{"compound": "C₁₀H₄F₃NO₂S", "space_group": "#14", "system": "external pressure of 4 GPa", "method": "rVV10", "remark": "doubtful", "direction-averaged hole mass mh (harmonic mean) [mₑ]": 4.189}